Computed values

According to ωB97X-D3(BJ), gaseous InClBr⁻ (singlet, anion of: bromochloroindium) has a Hirshfeld charge of the indium atom of 0.02 e, a Hirshfeld charge of the chlorine atom of -0.51 e and a Hirshfeld charge of the bromine atom of -0.51 e. According to ωB97X-D3(BJ), gaseous InMe2(NMe3) (name: dimethyl(trimethylamine)indium) has a Hirshfeld charge of the indium atom of 0.24 e, a charge per CH3 ligand (Hirshfeld) of -0.23 e, a Hirshfeld charge on the trimethylamine ligand of 0.23 e, a Hirshfeld ρ$_s$(In) of 0.71, an unpaired spin population on each methyl ligand from Hirshfeld analysis of 0.11 and a Hirshfeld spin population on the trimethylamine ligand of 0.06. At the ωB97X-D3(BJ) level, gaseous InMe2Et⁻ (doublet, anion of: ethyldimethylindium) shows a Hirshfeld charge of the indium atom of 0.09 e, a charge per CH3 ligand (Hirshfeld) of -0.36 e, a total Hirshfeld charge of the C₂H₅ ligand of -0.37 e, a Hirshfeld ρ$_s$(In) of 0.75, an unpaired spin population on each methyl ligand from Hirshfeld analysis of 0.08 and a Hirshfeld ρ$_{spin}$(C₂H₅) of 0.09. At the ωB97X-D3(BJ) level, gaseous InMePh⁺ (singlet, cation of: methyl(phenyl)indium) shows a Hirshfeld charge of the indium atom of 0.90 e, a q$_{Hirshfeld}$(CH₃) of 0.01 e and a Hirshfeld charge on the phenyl ligand of 0.09 e. At the ωB97X-D3(BJ) level, gaseous InH3(C2H4)⁺ (doublet, rearranged, cation of: (ethylene)trihydridoindium) shows a Hirshfeld charge of the indium atom of 0.79 e and a Hirshfeld ρ$_s$(In) of 0.18. At the ωB97X-D3(BJ) level, gaseous In(EtCp)Me2⁺ (doublet, rearranged, cation of: (ethylcyclopentadienyl)dimethylindium) shows a Hirshfeld charge of the indium atom of 0.67 e and a Hirshfeld ρ$_s$(In) of 0.02. At the ωB97X-D3(BJ) level, gaseous InMe2(nPr)⁺ (doublet, cation of: dimethyl(propyl)indium) shows a Hirshfeld charge of the indium atom of 0.74 e, a charge per CH3 ligand (Hirshfeld) of -0.03 e, a Hirshfeld charge on the propyl ligand of 0.32 e, a Hirshfeld ρ$_s$(In) of 0.14, an unpaired spin population on each methyl ligand from Hirshfeld analysis of 0.04 and a Hirshfeld spin population on the propyl ligand of 0.78. At the ωB97X-D3(BJ) level, gaseous In(OAc)2 (name: bis(acetato)indium) shows a Hirshfeld charge of the indium atom of 0.57 e, a Hirshfeld charge on each acetato ligand of -0.28 e, a Hirshfeld ρ$_s$(In) of 0.75 and a Hirshfeld spin population on each acetato ligand of 0.12. At the ωB97X-D3(BJ) level, gaseous InCl2(NMe2) (name: dichloro(dimethylamido)indium) shows a Hirshfeld charge of the indium atom of 0.67 e, a Hirshfeld atomic charge of each Cl of -0.25 e and a dimethylamido ligand charge (Hirshfeld) of -0.16 e. At the ωB97X-D3(BJ) level, gaseous InH2(NEt2)⁻ (doublet, anion of: (diethylamido)dihydridoindium) shows a Hirshfeld charge of the indium atom of -0.03 e, a partial charge (Hirshfeld) per terminal H on the central In of -0.22 e, a Hirshfeld charge on the NEt2 ligand of -0.53 e, a Hirshfeld ρ$_s$(In) of 0.73, a Hirshfeld spin on each terminal H bound directly to the central In of 0.07 and an integrated Hirshfeld spin density on the diethylamido ligand of 0.14. According to ωB97X-D3(BJ), gaseous InH3⁺ (doublet, in loosely held pieces, cation of: indium trihydride) has a Hirshfeld charge of the indium atom of 0.90 e, a Hirshfeld q$_{min}$(H) of -0.02 e, a max. Hirshfeld charge on one H atom of 0.15 e, a Hirshfeld ρ$_s$(In) of 0.17, a lowest Hirshfeld spin population among the hydrogen atoms of 0.02 and a highest H Hirshfeld spin population of 0.79. At the ωB97X-D3(BJ) level, gaseous In(OiPr)⁺ (doublet, cation of: isopropoxoindium) shows a Hirshfeld charge of the indium atom of 0.73 e, an isopropoxide ligand charge (Hirshfeld) of 0.27 e, a Hirshfeld ρ$_s$(In) of 0.01 and an integrated Hirshfeld spin density on the isopropoxy group of 0.99. At the ωB97X-D3(BJ) level, gaseous In(vinyl)2 (name: divinylindium) shows a Hirshfeld charge of the indium atom of 0.41 e, a Hirshfeld charge on each vinyl ligand of -0.21 e, a Hirshfeld ρ$_s$(In) of 0.72 and a Hirshfeld spin population on each vinyl ligand of 0.14. According to ωB97X-D3(BJ), gaseous InHMeCl⁺ (doublet, cation of: chlorohydrido(methyl)indium) has a Hirshfeld charge of the indium atom of 0.84 e, a Hirshfeld charge on the terminal H atom bonded to the central In of -0.01 e, a q$_{Hirshfeld}$(CH₃) of 0.26 e, a Hirshfeld charge of the chlorine atom of -0.09 e, a Hirshfeld ρ$_s$(In) of 0.15 and an unpaired spin population on the terminal H of the central In from Hirshfeld analysis of 0.06. At the ωB97X-D3(BJ) level, gaseous In(O2CH)2 (name: bis(formato)indium) shows a Hirshfeld charge of the indium atom of 0.62 e, a Hirshfeld charge on each formato ligand of -0.31 e, a Hirshfeld ρ$_s$(In) of 0.74 and a Hirshfeld spin population on each formato ligand of 0.13. At the ωB97X-D3(BJ) level, gaseous InMe3(NHMe2)⁻ (doublet, in loosely held pieces, anion of: (dimethylamine)trimethylindium) (remark: the ion is at best metastable) shows a Hirshfeld charge of the indium atom of 0.09 e and a Hirshfeld ρ$_s$(In) of 0.74.